NpRb₃Se₈Y₃ [R3̄m, no. 166] | r2SCAN+rVV10 | mean Bader charge (Rb) 0.80 e | mean Bader charge (Y) 1.97 e | mean Bader charge (Np) 1.91 e | mean Bader charge (Se) -1.28 e
ordered MgGa₀.₅Al₀.₅ [C2/m, no. 12] | DFT (r2SCAN) | mean Bader charge (Mg) 1.50 e | mean Bader charge (Ga) -1.73 e | mean Bader charge (Al) -1.27 e
BaCaMgBi2 [Cmc21] | r2SCAN+rVV10 | mean Bader charge (Ba) 1.31 e | mean Bader charge (Ca) 1.37 e | mean Bader charge (Mg) 1.47 e | mean Bader charge (Bi) -2.07 e
B₂CoO₆Si [R3̄, no. 148] | r2SCAN+U | mean Bader charge (Co) 1.47 e | mean Bader charge (Si) 3.35 e | mean Bader charge (B) 2.43 e | mean Bader charge (O) -1.61 e